r2SCAN+rVV10 predicts that the (203) surface of In2SnBi (P4mm) has a surface energy of 0.46 J/m².